First-principles data

With PET-OMat-S (machine-learned potential), we obtain for the (010) monoclinic strontium silver germanide Sr₂Ag₂Ge surface in C2/c, #15 (11.9 Å thick film) a surface energy of 0.55 J/m2.

Calculations on the (101̄0) hexagonal intermetallic Y₆PdBi₂ surface in P6̄2m, #189 (7.2 Å thick film) with HSE06 hybrid DFT (remark: doubtful: it includes the strain energy of another functional's geometry) yield a surface energy of 0.82 J/m2.

With r2SCAN meta-GGA, we obtain for the (110) tetragonal ordered GaAs₀.₅Sb₀.₅ surface in I4̄2d, #122 (4.2 Å thick film) a surface energy of 0.49 J/m2.

Calculations on the (001) surface of Mg4VO5 in I4/m (4.2 Å film) with r²SCAN+D3(BJ)-ATM (remark: not the ground state) yield a surface energy of 1.32 J/m2.

Calculations on the (111) surface of Tl2ReCl6 in Fm-3m (5.6 Å film) with PET-OMat-S (machine-learned potential) (remark: not the ground state) yield a surface energy of 0.03 J/m2.

With HSE06 hybrid DFT, we obtain for the (100) surface of CaPd2SiP in I4mm (8.2 Å film) (remark: doubtful: it includes the strain energy of another functional's geometry) a surface energy of 1.14 J/m2.

With HSE06 hybrid DFT, we obtain for the (101) surface of Ru2Co2CuAl5 in P4/mmm (11.6 Å film) (remark: doubtful: it includes the strain energy of another functional's geometry) a surface energy of 2.14 J/m2.

Calculations on the (110) surface of Hf2NiC in Cmcm (13.1 Å film) with HSE06 hybrid DFT (remark: doubtful: it includes the strain energy of another functional's geometry) yield a surface energy of 2.71 J/m2.

With HISS, we obtain for the (100) orthorhombic HPN₂ surface in P2₁2₁2₁, #19 (9.3 Å thick film) (remark: doubtful: it includes the strain energy of another functional's geometry) a surface energy of 2.41 J/m2.

Calculations on the (112̄0) trigonal In₂AlNAs₂ surface in P3m1, #156 (5.9 Å thick film) with r²SCAN+D3(BJ)-ATM yield a surface energy of 0.76 J/m2.

Calculations on the (001) surface of Hf3CoGe2 in Pnma (5.1 Å film) with GGA-PBEsol yield a surface energy of 1.90 J/m2.

Calculations on the (100) monoclinic Sn₅Se₅S surface in C2/m, #12 (12.2 Å thick film) with HSE06 hybrid DFT (remark: doubtful: it includes the strain energy of another functional's geometry) yield a surface energy of 0.41 J/m2.

Calculations on the (101̄0) hexagonal intermetallic Ba₂Ag₃In₆ surface in P6̄2m, #189 (14.9 Å thick film) with GGA-PBEsol yield a surface energy of 0.66 J/m2.

With PET-MAD-S 1.6 (machine-learned potential), we obtain for the (112̄0) rhombohedral intermetallic BaCa₂Zn₂Ga₂ surface in R3̄m, #166 (11.4 Å thick film) a surface energy of 0.80 J/m2.

With SOGGA, we obtain for the (001) tetragonal intermetallic ScW surface in P4/nmm, #129 (15.0 Å thick film) (remark: doubtful: it includes the strain energy of another functional's geometry) a surface energy of 0.88 J/m2.

With r2SCAN meta-GGA, we obtain for the (010) surface of Ga3PAs2 in Cc (17.8 Å film) a surface energy of 0.82 J/m2.